GaAlN2 in R3m, R3m order with 12% unlike pairs / PBEsol0 (remark: doubtful: it includes the strain energy of another functional's geometry) / energy difference ΔE with respect to the R3m arrangement having 38% dissimilar-atom pairs: 1.266 meV atom⁻¹